DFT results

Task: estimate the PBEsol result for the (110) α-wolfram surface (20.1 Å thick film).
Answer: mean nearest-neighbour distance 2.702 Å, slab thickness between the outermost nuclei 17.68 Å and minimum distance between any two atoms 2.668 Å

Q: What does PBEsol give for an atomically thin sheet of CuO (copper monoxide)?
A: The mean nearest-neighbour distance is 1.932 Å, the height difference Δz between the highest and lowest atoms is 0.518 Å and the mean Cu–neighbor distance (4 nearest neighbors) is 1.932 Å.

Q: What does LDA give for the (11-20) surface of InGaSbAs in P3m1 (8.5 Å film)?
A: The mean nearest-neighbour distance is 2.532 Å, the slab thickness between the outermost nuclei is 7.542 Å and the minimum distance between any two atoms is 2.418 Å.

Task: estimate the PBEsol result for the (110) intermetallic CoCuAl₂ surface in P4/mmm, #123 (6.1 Å thick film).
Answer: mean nearest-neighbour distance 2.450 Å, slab thickness between the outermost nuclei 4.193 Å and minimum distance between any two atoms 2.371 Å

Task: estimate the PBE result for a (010)-oriented surface of Li₂TaNbO₆ (lithium tantalum niobium oxide) in Amm2, #38 (6.6 Å thick film).
Answer: mean nearest-neighbour distance 1.878 Å, slab thickness between the outermost nuclei 6.133 Å and minimum distance between any two atoms 1.826 Å

Q: What does PBEsol give for the (100) In₅P₂As₂Sb surface in I4̄m2, #119 (4.3 Å thick film)?
A: The mean nearest-neighbour distance is 2.555 Å, the slab thickness between the outermost nuclei is 3.999 Å and the minimum distance between any two atoms is 2.479 Å.

Task: estimate the PBEsol result for the (010) Ti₂HfCN₂ surface in Imm2, #44 (4.3 Å thick film).
Answer: mean nearest-neighbour distance 2.088 Å, slab thickness between the outermost nuclei 2.348 Å and minimum distance between any two atoms 2.061 Å

Q: What does PBEsol give for the (100) surface of MnCoB2 in Pmn21 (4.5 Å film)?
A: The mean nearest-neighbour distance is 1.938 Å, the slab thickness between the outermost nuclei is 3.047 Å and the minimum distance between any two atoms is 1.780 Å.